Computed values

formula; symmetry; system; theory; remark; surface energy [J/m2]; observed
L11 NiCu; -; (10-10) surface, 3.6 Å film; EAM (force field); -; 2.89; -
hexagonal MoFe3; P63/mmc; (0001) surface, 6.1 Å film; GGA-PBEsol; -; 3.04; -
Nb2C; Pnma; (100) surface, 16.3 Å film; r²SCAN; -; 3.28; -
TaNbAsP; Imm2; (010) surface, 6.8 Å film; r²SCAN; doubtful: it includes the strain energy of another functional's geometry; 2.59; -
trigonal MoSiC2; P3m1; (11-20) surface, 9.3 Å film; r²SCAN; -; 2.03; -
hexagonal MnCoSn; P63/mmc; (11-20) surface, 6.4 Å film; SevenNet-0 (machine-learned potential); -; 1.28; -
FeCo4; C2/m; (100) surface, 10.7 Å film; GGA-PBEsol; -; 2.88; -
Heusler MnNi2Sb; Fm-3m; (110) surface, 4.2 Å film; GGA-PBE; doubtful: it includes the strain energy of another functional's geometry; 0.90; -
CdZnSSe; P3m1; (11-20) surface, 8.2 Å film; PW91; doubtful: it includes the strain energy of another functional's geometry; 0.35; -
rhombohedral ordered Ga0.2Al0.8As0.8Sb0.2; R3m; (11-20) surface, 4.1 Å film; optB88-vdW; doubtful: it includes the strain energy of another functional's geometry; 0.64; -
hexagonal Ni4InSb; P-6m2; (11-20) surface, 8.4 Å film; vdW-DF-cx; doubtful: it includes the strain energy of another functional's geometry; 1.40; -
rhombohedral TlPb; R-3m; (11-20) surface, 8.6 Å film; SevenNet-0 (machine-learned potential); -; 0.17; -
cubic CaB6; Pm-3m; (110) surface, 8.8 Å film; MACE-MPA-0 (machine-learned potential); -; 2.47; -
tetragonal AlVO4; I-4m2; (100) surface, 5.5 Å film; LDA; doubtful: it includes the strain energy of another functional's geometry; 0.94; -
Fe2PtNi; Pmmm; (110) surface, 6.4 Å film; MACE-MPA-0 (machine-learned potential); -; 1.79; -
trigonal InAl2N3; P3m1; (11-20) surface, 8.1 Å film; PET-OMat-S (machine-learned potential); -; 1.54; -
rock-salt YSb; Fm-3m; (001) surface, 9.2 Å film; GGA-PBE; doubtful: it includes the strain energy of another functional's geometry; 0.55; -
orthorhombic Ti2PtPdSi2; Pmn21; (100) surface, 7.6 Å film; GGA-PBE; -; 2.21; -
ZrTiNbN3; Imm2; (010) surface, 8.9 Å film; PET-OMAD-S (machine-learned potential); -; 1.24; -
tetragonal VNbO4; P-421m; (100) surface, 9.4 Å film; GGA-PBEsol; -; 1.06; -
c-BAs; -; (110) surface, 5.1 Å film; r²SCAN; -; 1.63; -
orthorhombic Si2CGe; Pmn21; (110) surface, 9.2 Å film; revPBE; doubtful: it includes the strain energy of another functional's geometry; 1.23; -
CoPtNi; Imm2; (010) surface, 8.9 Å film; PET-OMat-S (machine-learned potential); -; 2.27; -
zabuyelite (Li2CO3); C2/c; (001) surface, 8.7 Å film; r²SCAN; doubtful: it includes the strain energy of another functional's geometry; 0.26; -
rhombohedral SrSi2; R-3m; (11-20) surface, 5.8 Å film; r2SCAN+D3(BJ); doubtful: it includes the strain energy of another functional's geometry; 1.01; -
θ-Al2O3; C2/m; (100) surface, 17.4 Å film; GGA-PBE; -; 0.61; Al2O3 (phase not stated): mean surface energy = 0.905 J/m² (polycrystal)
tetragonal In2AlSb3; I-4m2; (100) surface, 9.1 Å film; rev-vdW-DF2; doubtful: it includes the strain energy of another functional's geometry; 0.52; -
tetragonal ordered Sc0.5In0.5N; P4/mmm; (110) surface, 11.4 Å film; PET-MAD-S 1.6 (machine-learned potential); -; 1.13; -
orthorhombic ordered K0.5Li0.5AuS; Amm2; (010) surface, 8.8 Å film; GGA-PBEsol; doubtful: it includes the strain energy of another functional's geometry; 0.10; -
orthorhombic TiSnS4; Imma; (110) surface, 12.5 Å film; PET-OMAD-S (machine-learned potential); -; 0.37; -
monoclinic AlNbO4; C2/m; (100) surface, 17.5 Å film; GGA-PBE; -; 1.37; -
trigonal ordered In0.5Ga0.5As0.5Sb0.5; P3m1; (11-20) surface, 4.4 Å film; GGA-PBE; -; 0.23; -